First-principles data

Nb substituting for Co in C15 TaCo$_2$ (space group Fd-3m) (1 in every 16 substituted) was studied in PBEsol, where its density of states N(E) averaged over approximately E$_F$ ± 0.4 eV equals 1.347 states/eV per atom, its total spin magnetic moment of the cell equals 0.003 μB, its maximum spin magnetic moment on a single atom equals 0.000 μB and its near-E$_F$ spin polarization equals -8.97 %.
Within r2SCAN, Rb substituting for Sr in tetragonal SrHfO$_3$ (space group I4/mcm) (1 in every 8 substituted) is found to have a lattice parameter a of 5.776 Å, a lattice constant c of 8.284 Å, an avg. dopant–NN distance (8 neighbors) of 2.926 Å and a relative change in mean atomic volume of 1.038 %.
Hf substituting for Sc in scandium titanium boride Sc$_2$TiB$_6$ (space group P-31m) (1 in every 12 substituted) was studied in PBEsol, where its substitution energy E$_{sub}$ equals -0.65 eV.
Within HSE06, the (11-20) surface of AlNbCN (space group P3m1) (6.4 Å film) is found to have an ionization potential (IP) of 4.21 eV.
Within PET-MAD-S 1.6 (machine-learned potential), a (10-10) slab of Y-Pt-Pd-Sn compound Y$_3$PtPd$_2$Sn$_3$ (space group P-62m) (film thickness 6.4 Å) is found to have a specific surface energy of 1.34 J/m².
ordered LaZnSi$_{0.75}$Ge$_{0.25}$ (space group Imm2) was studied in LDA (remark: doubtful: it includes the strain energy of another functional's geometry), where its excess enthalpy over a mechanical mixture of P63/mmc LaZnSi and P63/mmc LaZnGe equals -0.167 meV/atom.
Ti substituting for Cu in 3R-CuInO$_2$ (1 in every 7 substituted) was studied in r2SCAN, where its substitution energy E$_{sub}$ equals -0.59 eV.
Within r2SCAN, a neutral Li interstitial in hexagonal LaH3O3 (space group P63/m) (28-atom cell, from the pure elements) is found to have a defect formation enthalpy ΔH$_f$ of 0.68 eV.
The (0001) surface of Co3Zn2Ge2 (space group R-3m) (12.9 Å film) was studied in TASK, where its vacuum work function equals 3.81 eV.
Within r2SCAN, Zr2FePd9 (space group P4/mmm) is found to have a lattice parameter a of 3.966 Å and a lattice constant c of 11.82 Å.
the V-Mo compound V$_5$Mo$_3$ (space group P4/mmm) was studied in r2SCAN, where its E$_f$ equals -0.11 eV per atom.
Within PBEsol, a neutral Ir-on-Fe antisite in Sc-Fe-Ir compound Sc$_2$Fe$_3$Ir (space group R-3m) (24-atom simulation cell) is found to have a density of states N(E) averaged over approximately E$_F$ ± 0.4 eV of 0.920 states/eV per atom, a near-E$_F$ spin polarization of -15.31 %, a total spin magnetic moment of the cell of 17.25 μB and a maximum spin magnetic moment on a single atom of 1.803 μB.
the (11-20) Cd$_3$STe$_2$ surface (space group P3m1) (film thickness 4.4 Å) was studied in HSE06, where its ionization potential (IP) equals 6.09 eV.
the Nb-Rh compound NbRh (space group P4/mmm) was studied in LDA, where its density of states N(E) averaged over approximately E$_F$ ± 0.4 eV equals 0.817 states/eV per atom.
Within r2SCAN, Sn substituting for Sb (site 2 of 5) in In$_2$Ga$_4$PSb$_5$ (space group P3m1) (doped with 20% tin) is found to have a computed HOMO-LUMO gap of 0.000 eV.
Within HSE06, a neutral La self-interstitial in La$_6$CN$_2$O$_3$ (space group C2/m) (36-atom supercell, referenced to the pure elements) (remark: doubtful: it includes the strain energy of another functional's geometry) is found to have a defect formation enthalpy ΔH$_f$ of 6.11 eV.
ScSiSe$_3$ (space group R-3) was studied in HSE06+D3(BJ), where its computed minimum direct band gap equals 2.155 eV and its hole effective mass m$_h$* harmonically averaged over directions equals 1.881 m₀.
Within r2SCAN, the (001) surface of TaNbGe (space group Pnma) (8.4 Å film) is found to have a specific surface energy of 2.33 J/m².
A film, in (100) orientation, of CsHSe (about 10 Å thick, orientation given in the ordered crystal's axes, with thallium in place of the outermost cesium) was studied in PBEsol, where its computed minimum direct band gap equals 2.204 eV.
ordered PtGe$_{0.5}$Si$_{0.5}$ (space group Pmc2$_1$) was studied in MACE-MPA-0 (machine-learned potential), where its E$_f$ equals -0.58 eV per atom.
SnGe3SeSTe2 (space group Pm) was studied in PBEsol, where its atomic volume equals 24.6 Å³ per atom.
InAl$_2$B$_2$As$_5$ (space group R3m) was studied in r2SCAN, where its computed band-gap energy equals 0.00 eV.
A (110) slab of magnesium gallium nitride Mg$_4$Ga$_2$N (space group I4$_1$/amd) (film thickness 6.0 Å) was studied in HSE12, where its vacuum work function equals 3.40 eV.
A (11-20) slab of potassium chromium oxide KCrO$_2$ (space group P6$_3$/mmc) (film thickness 7.6 Å) was studied in r2SCAN+rVV10 (remark: not the ground state), where its ionization potential (IP) equals 1.78 eV.
Within vdW-DF-C09, rhombohedral BaBiO$_3$ is found to have a computed band-gap energy of 0.00 eV.
Within HSE12s, Ge substituting for C (next to 3 Mo and 3 Zr) in zirconium titanium molybdenum carbide Zr$_2$TiMoC$_4$ (space group R3m) (1 in every 16 substituted) (remark: doubtful: the cell, or its vacuum, may be too small for this result) is found to have a density of states N(E) averaged over approximately E$_F$ ± 0.4 eV of 0.154 states/eV per atom.
The neutral O vacancy (next to 2 Nb) in barium manganese niobium oxide Ba$_3$MnNb$_2$O$_9$ (space group P-3m1) (30-atom supercell, referenced to the pure elements) was studied in r2SCAN+rVV10, where its defect formation enthalpy ΔH$_f$ equals 6.59 eV.
B substituting for C (next to 3 Nb and 3 V) in TaNb4VC3 (space group P3m1) (1 in 12) was studied in TM, where its density of states N(E) averaged over approximately E$_F$ ± 0.4 eV equals 0.512 states/eV per atom.
Within r2SCAN, the (010) surface of B5P2AsSb2 (space group Imm2) (3.4 Å film) is found to have an EA of 3.99 eV.
Within mTASK, CsH$_2$I (space group Pmmn) is found to have a conduction-band effective mass of 0.96 m₀.
Within PBEsol, a (110) slab of Hf-Pd compound Hf$_5$Pd$_3$ (space group P4/mmm) (film thickness 4.6 Å) is found to have a density of states N(E) averaged over approximately E$_F$ ± 0.2 eV of 1.071 states/eV per atom.
Within MS-B86bl, a neutral Mg-on-Co antisite in MgRhCoSi (space group F-43m) (32-atom cell, from the pure elements) (remark: doubtful: it includes the strain energy of another functional's geometry) is found to have a defect formation enthalpy ΔH$_f$ of 1.84 eV.